## Pb4CdTeSSe3 in Pm
HSE06 results
remark: doubtful: it includes the strain energy of another functional's geometry
formation energy referenced to the R3m phases of Pb4CdS2Se3 and Pb4CdTe2Se3: 8.963 meV per atom

## Cd2Pb8TeS3Se6 in Pm
GAM results
remark: doubtful: it includes the strain energy of another functional's geometry
formation energy referenced to the R3m phases of Pb4CdS2Se3 and Pb4CdTe2Se3: 12.03 meV per atom